Simulation summary

cubic yttrium oxide (Ia-3), oxygen monovacancy next to a chlorine substitutional on oxygen, at the global minimum of its migration energy profile by HSE06 hybrid DFT (remark: a rival form or path lies close; not checked against measurements) => lowest of the three principal elastic dipole components, charge +1, Fermi level pinned to the VBM (positive = lattice dilation) 6.6 eV, median eigenvalue of Pij for q = +1 and EF = Ev (positive = lattice expansion) 12.2 eV, maximum eigenvalue of the elastic dipole tensor Pij for q = +1 and EF = E_VBM (positive = expansive) 20.9 eV
silicon, selenium substitutional next to a gold substitutional, most favourable atomic arrangement for each defect charge by HSE06 hybrid DFT (remark: the spin is unsure) => lowest of the three principal elastic dipole components, charge +1, Fermi level pinned to the VBM (positive = lattice dilation) 3.0 eV, median eigenvalue of Pij for q = +1 and EF = Ev (positive = lattice expansion) 3.0 eV, maximum eigenvalue of the elastic dipole tensor Pij for q = +1 and EF = E_VBM (positive = expansive) 10.5 eV
wurtzite GaN (P63mc), B on Ga's site next to Fe on Ga's site, in its lowest form at each charge by DD-r²SCAN (remark: not checked against measurements) => lowest of the three principal elastic dipole components, charge -1, Fermi level pinned to the VBM (positive = lattice dilation) -15.9 eV, median eigenvalue of Pij for q = -1 and EF = Ev (positive = lattice expansion) -11.8 eV, maximum eigenvalue of the elastic dipole tensor Pij for q = -1 and EF = E_VBM (positive = expansive) -11.5 eV
zinc oxide, gallium substitutional on zinc next to a silver substitutional on zinc, most favourable atomic arrangement for each defect charge by r2SCAN meta-GGA (remark: not checked against measurements) => lowest principal elastic dipole moment at charge 0 (positive sign: defect expands the lattice) 6.2 eV, middle principal value of the elastic dipole tensor Pij at q = 0 (positive = expands the crystal) 6.4 eV, largest eigenvalue of the defect force-dipole tensor at charge 0 (positive when the defect expands the lattice) 7.1 eV
alpha-alumina, germanium substitutional on aluminum next to a chlorine substitutional on oxygen, most favourable atomic arrangement for each defect charge by HSE06 hybrid DFT (remark: not checked against measurements) => lowest of the three principal elastic dipole components, charge -2, Fermi level pinned to the VBM (positive = lattice dilation) 32.6 eV, median eigenvalue of Pij for q = -2 and EF = Ev (positive = lattice expansion) 54.9 eV, maximum eigenvalue of the elastic dipole tensor Pij for q = -2 and EF = E_VBM (positive = expansive) 62.5 eV
4H-silicon carbide, scandium substitutional on silicon next to a beryllium substitutional on silicon, most favourable atomic arrangement for each defect charge by HSE06 hybrid DFT (remark: not checked against measurements) => lowest of the three principal elastic dipole components, charge -1, Fermi level pinned to the VBM (positive = lattice dilation) -14.8 eV, median eigenvalue of Pij for q = -1 and EF = Ev (positive = lattice expansion) 11.1 eV, maximum eigenvalue of the elastic dipole tensor Pij for q = -1 and EF = E_VBM (positive = expansive) 19.1 eV
beta-gallium oxide, oxygen monovacancy next to a sulfur substitutional on oxygen, most favourable atomic arrangement for each defect charge by DD-r²SCAN (remark: not checked against measurements) => lowest principal elastic dipole moment at charge 0 (positive sign: defect expands the lattice) 1.9 eV, middle principal value of the elastic dipole tensor Pij at q = 0 (positive = expands the crystal) 8.1 eV, largest eigenvalue of the defect force-dipole tensor at charge 0 (positive when the defect expands the lattice) 15.8 eV
monoclinic hafnium oxide (P2_1/c), silicon substitutional on hafnium next to a sulfur substitutional on oxygen, most favourable atomic arrangement for each defect charge by r2SCAN meta-GGA (remark: not checked against measurements) => lowest principal elastic dipole moment at charge 0 (positive sign: defect expands the lattice) 4.2 eV, middle principal value of the elastic dipole tensor Pij at q = 0 (positive = expands the crystal) 8.1 eV, largest eigenvalue of the defect force-dipole tensor at charge 0 (positive when the defect expands the lattice) 19.2 eV